{"formula": "rhombohedral TiNbS2Se2", "sg": "#160", "case": "at a pressure of 3 GPa", "xc": "HSE06", "D(E) averaged from about 0.2 eV below to about 0.2 eV above EF [states/eV per atom]": 0.340}